DD-PBE0 on HSE06 geometries predicts that a germanium–germanium defect pair (Ge_Y–Ge_Y) in cubic yttrium(III) oxide (+1 charge state, spin-1/2, at Y sites with 6 and 6 O neighbors at average distances of 2.28 and 2.28 Å respectively, near-C1 symmetry) (remark: this charge is never the stable one) has a total net spin on germanium atoms of 0.50 electrons, a total net spin on oxygen atoms of 0.47 electrons and a total net spin on yttrium atoms of 0.03 electrons.